Zn$_{6}$SSe$_{2}$Te$_{3}$ in Pm, no. 6, neutral selenium vacancy (VSe) (site 1 of 2), 24 atoms/cell | PBEsol | mean outward shift of the defect site's first shell of neighbours: -0.082 Å | largest shift of a host atom: 0.791 Å